Simulation summary

Q: What does PBEsol give for In2AlGa3N6 (indium aluminum gallium nitride) (No. 6)?
A: The harmonic mean of the directional hole effective masses is 0.876 m₀ and the formation energy referenced to the Pmn21 phases of InGa2N3 and InAl2N3 is -2.787 meV atom⁻¹.

Task: estimate the r²SCAN result for BaZnAl2 (R-3m).
Answer: lattice parameter a 4.352 Å, c 19.16 Å, ρ 4.070 g/cm3, average nearest-neighbor distance 2.841 Å and shortest interatomic distance 2.610 Å

Task: estimate the PBEsol result for a neutral F vacancy in SrRhF6 (R-3m) (24-atom cell, from the pure elements).
Answer: formation energy E_f 2.9 eV

Task: estimate the HISS result for the neutral point defect Pt_Ge in Zr2PtGe2 (zirconium platinum germanide) (No. 127) (periodic cell with 30 atoms) (remark: doubtful: the average over energy may be far from the value at the Fermi level itself, and can even change the other way).
Answer: DOS near EF (about ±0.4 eV) 0.287 states/eV per atom

Task: estimate the HISS result for a neutral Sr vacancy in SrInB2O6 (R-3) (40-atom cell) (remark: doubtful: the average over energy may be far from the value at the Fermi level itself, and can even change the other way).
Answer: DOS near EF (about ±0.4 eV) 0.392 states/eV per atom

Q: What does MACE-MPA-0 (machine-learned potential) give for the point defect Bi_Mg in Rb3MgH5 (rubidium magnesium hydride) (No. 140) (1 in every 4 substituted)?
A: The substitution energy is 2.6 eV.

Q: What does HSE06 give for the neutral point defect V_Bi (site 3 of 3) in Bi2S3 (bismuth sulfide) (No. 2) (S-rich environment, 30 atoms per supercell) (remark: doubtful: it includes the strain energy of another functional's geometry)?
A: The formation energy E_f is 2.1 eV.

Q: What does PET-OMat-S (machine-learned potential) give for Ga5N2PAs2 (No. 160)?
A: The enthalpy of formation is -0.1 eV/atom.

Q: What does r²SCAN give for the point defect In_Ni in CuAl2-type Ta2Ni (1 in every 8 substituted)?
A: The lattice parameter a is 6.262 Å, the c is 4.877 Å, the ⟨dNN⟩ (dopant site, 10-fold coordination) is 2.718 Å and the relative variation of the volume per atom is 3.101 %.

Task: estimate the r²SCAN+SOC result for CdHg2ZnS4 (cadmium mercury zinc sulfide) (No. 121) (remark: doubtful: it includes the strain energy of another functional's geometry).
Answer: enthalpy of formation -0.6 eV/atom

Task: estimate the PET-MAD-S 1.6 (machine-learned potential) result for the Zn-Ir-Sn compound ZnIr2Sn2 (No. 164).
Answer: K0 144 GPa

Q: What does r²SCAN+SOC give for the (100) surface of CaPtGeSi2 (I4mm) (6.4 Å film)?
A: The work function φ is 4.2 eV.